First-principles data

Task: estimate the RPBE on rescaled rev-vdW-DF2 geometries result for a single indium atom substituted into the ruthenium lattice 4.6 Å beneath the (10-10) face (remark: the same calculation in rev-vdW-DF2 missed its lab check on pure metals).
Answer: substitution energy E_sub with InH3 gas minus 3/2 H2 as the In reservoir and solid Ru as the Ru reservoir -0.56 eV

Q: What does r2SCAN+rVV10 on rescaled rev-vdW-DF2 geometries give for B_Nb in NbSi2(10-12) (Si-terminated, site depth 0.7 Å) (B does not stay on-site when relaxed) (remark: the same calculation in rev-vdW-DF2 missed its lab check on pure metals; metastable, as the impurity lies over 1 eV lower away from the site)?
A: The substitution energy E_sub with BH3 gas minus 3/2 H2 as the B reservoir and solid Nb as the Nb reservoir is 2.40 eV.

Task: estimate the rev-vdW-DF2 result for I in place of one Mo atom 4.1 Å below the Si-terminated Mo3Si(110) surface (remark: this method missed its lab check on pure metals).
Answer: ΔE for host + HI(g) → host with I replacing one Mo + ½ H2(g) + Mo(s) 4.97 eV

Task: estimate the RPBE on r2SCAN geometries result for substitutional Na on the Cu site in amorphous Cu50Ta50 (averaged over sites) (remark: not checked against measurements; a learned potential made the glass; only 2 sites gave a value).
Answer: substitution energy relative to bulk Na and bulk Cu 2.58 eV

Q: What does rev-vdW-DF2 give for one phosphorus atom incorporated substitutionally on the tantalum sublattice 0.9 Å beneath the epsilon-TaN(10-11) surface terminated by nitrogen (P does not stay on-site when relaxed) (remark: this method missed its lab check on pure metals; metastable, as a structure with a displaced host atom lies lower)?
A: The substitution energy E_sub with PH3 gas minus 3/2 H2 as the P reservoir and solid Ta as the Ta reservoir is 2.03 eV and the segregation energy E_seg with respect to the same type of site at a depth of 3.3 Å (negative if this site is favoured) is -1.77 eV.

Q: What does RPBE on r2SCAN geometries give for Ge on Ti's site in amorphous TiN (mean over sites) (remark: not checked against measurements; a learned potential made the glass)?
A: The substitution energy relative to bulk Ge and bulk Ti is 3.95 eV.

Task: estimate the BEEF-vdW on rescaled rev-vdW-DF2 geometries result for substitutional Br at a top-layer Al site of the Al/Ni-terminated NiAl(110) surface (Br does not stay on-site when relaxed) (remark: the same calculation in rev-vdW-DF2 missed its lab check on pure metals; metastable, as the impurity lies lower away from the site).
Answer: ΔE for host + HBr(g) → host with Br replacing one Al + ½ H2(g) + Al(s) 0.75 eV and segregation energy E_seg with respect to the same type of site at a depth of 4.2 Å (negative if this site is favoured) -3.78 eV

Q: What does RPBE on rescaled rev-vdW-DF2 geometries give for one B dopant at a first-layer Rh lattice site of the Rh(100) slab (B does not stay on-site when relaxed) (remark: the same calculation in rev-vdW-DF2 missed its lab check on pure metals)?
A: The substitution energy E_sub with BH3 gas minus 3/2 H2 as the B reservoir and solid Rh as the Rh reservoir is -1.02 eV and the segregation energy E_seg with respect to the same type of site at a depth of 3.7 Å (negative if this site is favoured) is -1.28 eV.

Q: What does rev-vdW-DF2 give for germanium replacing one silicon atom 4.5 Å beneath the tetragonal MoSi2(110) surface terminated by molybdenum and silicon (remark: this method missed its lab check on pure metals)?
A: The substitution energy of Ge for Si relative to bulk Ge and bulk Si is 0.63 eV.

Q: What does rev-vdW-DF2 give for I in place of one Si atom 1.9 Å below the Co/Si-terminated CoSi2(110) surface (remark: this method missed its lab check on pure metals)?
A: The ΔE for host + HI(g) → host with I replacing one Si + ½ H2(g) + Si(s) is 3.12 eV and the segregation energy E_seg with respect to the same type of site at a depth of 3.8 Å (negative if this site is favoured) is -0.26 eV.

Q: What does BEEF-vdW on rescaled rev-vdW-DF2 geometries give for a single copper atom substituted into the tungsten lattice 1.5 Å beneath the (100) face (remark: the same calculation in rev-vdW-DF2 missed its lab check on pure metals)?
A: The substitution energy of Cu for W relative to bulk Cu and bulk W is 1.48 eV and the segregation energy E_seg with respect to the same type of site at a depth of 4.6 Å (negative if this site is favoured) is -0.21 eV.

Q: What does BEEF-vdW on rescaled rev-vdW-DF2 geometries give for one Mo dopant at a first-layer Nb lattice site of the Nb(110) slab (remark: the same calculation in rev-vdW-DF2 missed its lab check on pure metals)?
A: The substitution energy of Mo for Nb relative to bulk Mo and bulk Nb is 0.08 eV and the segregation energy E_seg with respect to the same type of site at a depth of 4.6 Å (negative if this site is favoured) is 0.34 eV.

Q: What does r2SCAN+rVV10 on rescaled rev-vdW-DF2 geometries give for one nitrogen atom incorporated on the aluminum sublattice in the outermost plane of the aluminum-terminated (110) face of Al3Ta (N does not stay on-site when relaxed) (remark: the same calculation in rev-vdW-DF2 missed its lab check on pure metals)?
A: The substitution energy E_sub with NH3 gas minus 3/2 H2 as the N reservoir and solid Al as the Al reservoir is 2.00 eV and the segregation energy E_seg with respect to the same type of site at a depth of 5.3 Å (negative if this site is favoured) is -0.67 eV.

Q: What does BEEF-vdW on rescaled rev-vdW-DF2 geometries give for Ga in place of one Ni atom in the top plane of the ferromagnetic Ni(111) surface (remark: the same calculation in rev-vdW-DF2 missed its lab check on pure metals)?
A: The substitutional formation energy E_f (μ_Ga from gaseous GaH3 minus 3/2 H2, μ_Ni from ferromagnetic solid Ni) is -2.81 eV and the segregation energy E_seg with respect to the same type of site at a depth of 4.0 Å (negative if this site is favoured) is -0.53 eV.

Task: estimate the RPBE on rescaled rev-vdW-DF2 geometries result for one tungsten atom incorporated on the silicon sublattice of CoSi at 3.0 Å below the Co/Si-terminated (100) face (remark: the same calculation in rev-vdW-DF2 missed its lab check on pure metals; the clean slab may be magnetic).
Answer: substitution energy of W for Si relative to bulk W and bulk Si 2.04 eV

Q: What does BEEF-vdW on rescaled rev-vdW-DF2 geometries give for the γ-TiAl(110) slab with one I-for-Al substitution 2.7 Å from its Al-terminated surface (indices given with respect to the four-atom unit cell) (remark: the same calculation in rev-vdW-DF2 missed its lab check on pure metals)?
A: The ΔE for host + HI(g) → host with I replacing one Al + ½ H2(g) + Al(s) is 2.65 eV and the segregation energy E_seg with respect to the same type of site at a depth of 5.5 Å (negative if this site is favoured) is 0.01 eV.

Task: estimate the RPBE on rescaled rev-vdW-DF2 geometries result for a single nitrogen atom substituted into the molybdenum lattice 1.4 Å beneath the (100) face (N does not stay on-site when relaxed) (remark: the same calculation in rev-vdW-DF2 missed its lab check on pure metals; metastable, as a structure with a displaced host atom lies lower).
Answer: substitution energy E_sub with NH3 gas minus 3/2 H2 as the N reservoir and solid Mo as the Mo reservoir 0.78 eV and segregation energy E_seg with respect to the same type of site at a depth of 4.6 Å (negative if this site is favoured) -1.97 eV

Task: estimate the rev-vdW-DF2 result for F in place of one Ti atom in the top plane of the Si/Ti-terminated C54-TiSi2(131) surface (unit cell with a < b < c, F leaves the site during geometry optimization) (remark: this method missed its lab check on pure metals; metastable, as the impurity lies lower away from the site).
Answer: ΔE for host + HF(g) → host with F replacing one Ti + ½ H2(g) + Ti(s) 0.56 eV

Q: What does r²SCAN give for substitutional Nb on the Ta site in amorphous Ru50Ta50 (averaged over sites) (remark: not checked against measurements; a learned potential made the glass; only 2 sites gave a value)?
A: The substitution energy relative to bulk Nb and bulk Ta is 0.05 eV.

Task: estimate the RPBE on rescaled rev-vdW-DF2 geometries result for I in place of one Si atom in the top plane of the Si-terminated MnP-type RhSi(011) surface (c > a > b cell setting, I does not stay on the site when relaxed) (remark: the same calculation in rev-vdW-DF2 missed its lab check on pure metals).
Answer: ΔE for host + HI(g) → host with I replacing one Si + ½ H2(g) + Si(s) 0.22 eV

Q: What does rev-vdW-DF2 give for substitutional W at a lattice site 0.7 Å below the stepped Ir(211) surface (remark: this method missed its lab check on pure metals)?
A: The substitution energy of W for Ir relative to bulk W and bulk Ir is -0.93 eV and the segregation energy E_seg with respect to the same type of site at a depth of 4.6 Å (negative if this site is favoured) is 0.16 eV.

Task: estimate the r2SCAN+rVV10 on rescaled rev-vdW-DF2 geometries result for one W dopant at a first-layer Ta lattice site of the Ta(110) slab (remark: the same calculation in rev-vdW-DF2 missed its lab check on pure metals).
Answer: substitution energy of W for Ta relative to bulk W and bulk Ta 0.22 eV and segregation energy E_seg with respect to the same type of site at a depth of 4.6 Å (negative if this site is favoured) 0.43 eV

Q: What does RPBE on rescaled rev-vdW-DF2 geometries give for a single aluminum atom substituted into the copper lattice 4.1 Å beneath the (111) face (remark: the same calculation in rev-vdW-DF2 missed its lab check on pure metals)?
A: The substitution energy of Al for Cu relative to bulk Al and bulk Cu is -0.70 eV.

Task: estimate the r2SCAN+rVV10 on rescaled rev-vdW-DF2 geometries result for O in place of one Ni atom 4.4 Å below the Ni-terminated δ-Ni2Si(100) surface (axes b < a < c, O relaxes off the site) (remark: the same calculation in rev-vdW-DF2 missed its lab check on pure metals; the clean slab may be magnetic).
Answer: substitution energy E_sub with μ_O = E(H2O) − E(H2) in the gas phase and μ_Ni from FM bulk Ni 2.61 eV

Task: estimate the RPBE on rescaled rev-vdW-DF2 geometries result for one nitrogen atom incorporated on the silicon sublattice in the outermost plane of the silicon-terminated (011) face of IrSi (crystal axes b, a, c in order of increasing length) (remark: the same calculation in rev-vdW-DF2 missed its lab check on pure metals).
Answer: substitution energy E_sub with NH3 gas minus 3/2 H2 as the N reservoir and solid Si as the Si reservoir 3.87 eV and segregation energy E_seg with respect to the same type of site at a depth of 4.5 Å (negative if this site is favoured) -1.61 eV

Q: What does rev-vdW-DF2 give for Mo in place of one Sc atom 4.9 Å below the Al/Sc-terminated Al3Sc(111) surface (remark: this method missed its lab check on pure metals)?
A: The substitution energy of Mo for Sc relative to bulk Mo and bulk Sc is 1.48 eV.

Q: What does rev-vdW-DF2 give for one oxygen atom incorporated on the cobalt sublattice of CoAl at 2.1 Å below the Al/Co-terminated (110) face (O does not stay on-site when relaxed) (remark: this method missed its lab check on pure metals; metastable, as the impurity lies over 1 eV lower away from the site)?
A: The substitution energy E_sub with μ_O = E(H2O) − E(H2) in the gas phase and μ_Co from FM bulk Co is 1.26 eV and the segregation energy E_seg with respect to the same type of site at a depth of 4.1 Å (negative if this site is favoured) is -0.34 eV.

Task: estimate the r2SCAN+rVV10 on rescaled rev-vdW-DF2 geometries result for one ruthenium atom incorporated on the nickel sublattice of NiSi at 0.5 Å below the Ni/Si-terminated (111) face (crystal axes b, a, c in order of increasing length) (remark: the same calculation in rev-vdW-DF2 missed its lab check on pure metals).
Answer: substitution energy of Ru for Ni relative to solid Ru and ferromagnetic bulk Ni 0.30 eV and segregation energy E_seg with respect to the same type of site at a depth of 4.0 Å (negative if this site is favoured) 0.26 eV

Q: What does PBEsol on r2SCAN geometries give for P on Ti's site in amorphous TiN (mean over sites) (remark: not checked against measurements; a learned potential made the glass)?
A: The substitution energy relative to bulk P and bulk Ti is 3.75 eV.

Q: What does rev-vdW-DF2 give for Br_Ti in Al3Ti(110) (Al-terminated, site depth 4.0 Å) (Br does not stay on-site when relaxed) (remark: this method missed its lab check on pure metals; a host atom moved far off its site)?
A: The ΔE for host + HBr(g) → host with Br replacing one Ti + ½ H2(g) + Ti(s) is 2.85 eV.

Task: estimate the RPBE on rescaled rev-vdW-DF2 geometries result for As_Ni in NiSi2(111) (Si-terminated, site depth 3.8 Å) (remark: the same calculation in rev-vdW-DF2 missed its lab check on pure metals).
Answer: substitutional formation energy E_f (μ_As from gaseous AsH3 minus 3/2 H2, μ_Ni from ferromagnetic solid Ni) 3.62 eV

Task: estimate the PBEsol on r2SCAN geometries result for substitutional Rh on the Ta site in amorphous Ta2N (averaged over sites) (remark: not checked against measurements; a learned potential made the glass).
Answer: substitution energy relative to bulk Rh and bulk Ta 0.97 eV